First-principles data

HSE run on orthorhombic Y2TeS2 (Immm, No. 71) finished: calculated direct gap E_g^dir = 2.90 eV
r²SCAN run on rhombohedral Li2SrZn2Si2 (R-3m, No. 166), (0001) face finished: surface energy σ = 0.54 J/m2